V2Mn4BeAl (#129)
functional: DFT (r2SCAN)
energy of formation: -0.2 eV per atom